At the PBE0-D3(BJ)/SMD//B3LYP-D4 level, the wet-etch reaction in which liquid water breaks the Ge-Ge bond of germanium modeled as a GeH2(GeH3)-GeH3 cluster (1 additional explicit water molecule(s), neat water, direct mechanism without adduct) (remark: this method missed its lab check; the change with temperature is unreliable; a lower path may exist; ωB97M-V's barriers for Ge and SiGe are far above those from measured etch rates) shows a log10 of the Eyring rate per bond in s⁻¹ (80 °C, in pure water) of -15.8 and a log10 of the Eyring rate per bond in s⁻¹ (160 °C, in pure water) of -11.6.
At the HSE06 level, substitutional Y on the Al site paired with substitutional Zn on the Al site (YAl–ZnAl) in aluminum nitride (AlN) (charge 0, spin 1/2, about Cs symmetry, nucleus: Zn with 4 N at 1.97 to 2.07 Å, part of the defect, 2.07 Å from the atom with the most spin) (remark: the isotropic part lacks core polarization) shows a principal ⁶⁷Zn hyperfine value (smallest in size) of -25.3 MHz, a principal ⁶⁷Zn hyperfine value (middle in size) of -37.5 MHz and a principal ⁶⁷Zn hyperfine value (largest in size) of -42.8 MHz.
According to transition-state theory on r²SCAN+rVV10, the W monomer on a monolayer of Ir strained pseudomorphically to Cu(111) (remark: not checked against measurements; the search for paths was incomplete; the adatom is metastable, as it's lower once it enters or rearranges the surface; a saddle lies slightly off the traced path; the adatom is partly embedded, or the surface buckles under it; the added element's arrangement is assumed; the prefactor is assumed, and may be tenfold off) has a rate per path of hopping in the easiest direction (25 °C) of 73000 s⁻¹, a rate per path of hopping in the easiest direction (100 °C) of 3.6e+06 s⁻¹, a rate per path of hopping in the easiest direction (250 °C) of 3.3e+08 s⁻¹ and a rate per path of hopping in the easiest direction (400 °C) of 4.3e+09 s⁻¹.
At the r²SCAN+rVV10 level, an isolated slab with 6 metal-atom layers built from bulk antipolar Pbca HfO2 in the (001) orientation (clean film indexed on a 10.0 × 5.2 × 5.0 Å cell, 1 Si_Hf per 52 Å² surface supercell, dopants at the slab centre) (remark: not checked against measurements; the k-mesh can miss a band edge) shows an ionisation energy (face with the higher vacuum level) of 7.17 eV, an ionisation energy (face with the lower vacuum level) of 7.09 eV, an electron affinity (face with the higher vacuum level) of 3.13 eV, an electron affinity (face with the lower vacuum level) of 3.05 eV and a theoretical band gap (counting any surface states) of 4.04 eV.
According to r²SCAN+rVV10, a shorted MIM structure of (001)-oriented P4mm PbZr0.5Ti0.5O3 with (101)-oriented, oxygen-terminated RuO2 plates (11 cation planes thick, ending in (Zr,Ti)O2, ordered alloy, rutile RuO2 strained to fit the film, abrupt single-domain model, at the interface that the polarization points toward) (remark: not checked against measurements; the electrode is strained by up to 5.5%; an electrode reconstructed; the film reconstructed here) has an areal density of contacts from the film's O to the electrode's Ru of 6.3 per nm², a shortest length of contacts from the film's O to the electrode's Ru of 2.14 Å, a mean length of contacts from the film's O to the electrode's Ru of 2.24 Å, an areal density of contacts from the film's Ti to the electrode's Ru of 8.4 per nm², a shortest length of contacts from the film's Ti to the electrode's Ru of 2.79 Å and a mean length of contacts from the film's Ti to the electrode's Ru of 3.26 Å.
According to r²SCAN, interstitial H near the interface of amorphous Al2O3 on amorphous InGaZnO4 (5.2 Å into the amorphous Al2O3 from interface 2, bonded to 1 O at charge +1, bonded to 1 Al at charge -1) (remark: one site in one model; one charge is only metastable; its depth differs with its charge; the same calculation in HSE06 missed its lab check) has a transition level above valence band of amorphous InGaZnO4 (+1/-1) of 2.82 eV.
According to binary-encounter-Bethe (BEB) theory on G0W0 levels//ωB97X-D3(BJ), gaseous FeCpH (name: (cyclopentadienyl)hydridoiron) (remark: not checked against measurements) has a total electron-impact ionization cross section at 10 eV of 0.329 Å², a total electron-impact ionization cross section at 12 eV of 1.20 Å², a total electron-impact ionization cross section at 15 eV of 2.86 Å², a total electron-impact ionization cross section at 20 eV of 6.03 Å², a total electron-impact ionization cross section at 30 eV of 10.7 Å² and a total electron-impact ionization cross section at 50 eV of 14.6 Å².
According to ωB97M-V/SMD//B3LYP-D4, the first intermediate in the aqueous cleavage of the Si-N bond of Si(CH2SiH3)(OH)2-NHSiH3 (a cluster model of SiCN) by OH⁻ with N(CH3)4⁺ (3 further explicit waters, etchant at 1 mol/L, its parts already together, associative path; at this point: adduct) has a Si-N Wiberg bond order (bond to the leaving group) of 0.73, an intrinsic atomic orbital charge on the central Si of 1.72 e and an intrinsic atomic orbital charge on the leaving N of -1.17 e.